Cs3Ba7N [P4/mbm]
functional: PBEsol
magnetic moment: 0.0 μB per atom

Ti₄RuSe₈ [#164]
functional: r2SCAN
magnetic moment: 0.0 μB per atom

KY₂AuO₄ [#164]
functional: HSEsol
magnetic moment: 0.0 μB per atom

gadolinium zirconate [#38]
functional: r2SCAN
magnetic moment: 0.0 μB per atom

Li₂GaAlGe₂ [#115]
functional: r2SCAN
magnetic moment: 0.0 μB per atom

CuMg₄O₅ [#5]
functional: r2SCAN+U
magnetic moment: 0.0 μB per atom

Cs4In3AlTe8 [Cc]
functional: r2SCAN+rVV10
magnetic moment: 0.0 μB per atom

CaPbBi₂Mn₄Al₂O₁₆ [#6]
functional: r2SCAN+U+rVV10
magnetic moment: 0.0 μB per atom